First-principles data

1. two-layer Zn$_{3}$In$_{2}$S$_{6}$: r²SCAN+rVV10 normal interface stiffness (K$_{nn}$) 41.9 GPa/nm, tangential stiffness 11.5 GPa/nm, vdW gap between facing atomic planes 3.011 Å